DFT results

Ag<sub>2</sub>IrBr<sub>6</sub> [Fm-3m, cubic] by AM05 → density of states N(E) averaged over approximately E<sub>F</sub> ± 0.2 eV 0.687 states/eV per atom
ScPd6Ge2 [P-62m], on the lattice of ScPd6Sn2 by r2SCAN meta-GGA → density of states N(E) averaged over approximately E<sub>F</sub> ± 0.2 eV 0.309 states/eV per atom, G<sub>H</sub> 16.87 GPa, modulus of elasticity (Hill average) 47.73 GPa, c<sub>11</sub> 127.4 GPa, c<sub>12</sub> 113.6 GPa, c<sub>13</sub> 72.27 GPa
Ru<sub>2</sub>Co<sub>2</sub>Ni<sub>5</sub> [C2/m, monoclinic] by DFT (PBEsol) → density of states N(E) averaged over approximately E<sub>F</sub> ± 0.2 eV 1.406 states/eV per atom, spin polarization near the Fermi level -9.74 %, largest atomic spin magnetic moment 1.208 μ_B
Sc<sub>2</sub>PdSi<sub>2</sub> [C2/m, monoclinic], +2.4% uniaxial deformation along [001], cell otherwise fixed by r2SCAN meta-GGA (remark: doubtful: the average over energy may be far from the value at the Fermi level itself, and can even change the other way) → density of states N(E) averaged over approximately E<sub>F</sub> ± 0.2 eV 0.690 states/eV per atom
Hf<sub>2</sub>PdZn [Fm-3m, cubic] by WC → density of states N(E) averaged over approximately E<sub>F</sub> ± 0.2 eV 1.240 states/eV per atom, Fermi-surface average of v<sub>F</sub> 3.096 10⁵ m/s
molybdenum phosphide [P6<sub>3</sub>/mmc, hexagonal], (0001) in-plane biaxial strain of +1% by DFT-LDA → density of states N(E) averaged over approximately E<sub>F</sub> ± 0.2 eV 0.409 states/eV per atom, Fermi-surface average of v<sub>F</sub> 6.083 10⁵ m/s, strain energy E<sub>s</sub> 2.914 meV per atom, avg. in-plane stress (+ = tension) 3.489 GPa
CrIr7 [Fm-3m], -1.5% biaxial strain in the (111) plane by PBEsol+SOC → density of states N(E) averaged over approximately E<sub>F</sub> ± 0.2 eV 0.891 states/eV per atom, largest atomic spin magnetic moment 1.586 μ_B, magnitude of the largest atomic orbital magnetic moment 0.053 μ_B
V<sub>2</sub>Pt<sub>3</sub> [Cmcm, orthorhombic] by r2SCAN meta-GGA → density of states N(E) averaged over approximately E<sub>F</sub> ± 0.2 eV 0.979 states/eV per atom, G<sub>H</sub> 96.67 GPa, modulus of elasticity (Hill average) 257.5 GPa, ν<sub>H</sub> 0.332, polycrystalline longitudinal sound velocity 4.907 km/s, polycrystalline shear wave velocity 2.462 km/s
Hf<sub>2</sub>Zr<sub>6</sub>ON [Fm-3m, cubic], +1% uniaxial deformation along [110], cell otherwise fixed by DFT (PBEsol) → density of states N(E) averaged over approximately E<sub>F</sub> ± 0.2 eV 0.778 states/eV per atom, strain energy E<sub>s</sub> 1.286 meV per atom, uniaxial stress (tension positive) 2.456 GPa
SrZn<sub>2</sub>InGe [I4mm, tetragonal], same cell size and shape as SrMg<sub>2</sub>InGe by r2SCAN+rVV10 → density of states N(E) averaged over approximately E<sub>F</sub> ± 0.2 eV 0.216 states/eV per atom
Nb<sub>3</sub>Hf<sub>3</sub>GeSi<sub>2</sub> [P-62m, hexagonal] by GAM → density of states N(E) averaged over approximately E<sub>F</sub> ± 0.2 eV 0.567 states/eV per atom
L12 PdCu<sub>3</sub> [Pm-3m, cubic], +1.5% uniaxial deformation along [110] by DFT (PBEsol) (remark: doubtful: the k-mesh, or the interpolation on it, may be too coarse) → density of states N(E) averaged over approximately E<sub>F</sub> ± 0.2 eV 0.378 states/eV per atom, Fermi-surface average of v<sub>F</sub> 6.910 10⁵ m/s